DFT results

- 2H-MoS2, point defect H_i: DD-RSH-CAM (remark: a charge may not be stable; not checked against measurements) zero-phonon line for hole capture in charge state 0 0.94 eV, Franck–Condon shift for hole capture at charge 0 0.66 eV, mean energy of the phonons coupled to hole capture by a centre of charge 0 37 meV, lower bound on the Huang–Rhys factor S for hole capture in charge state 0 18.0, classical barrier for nonradiative hole capture in charge state 0 0.03 eV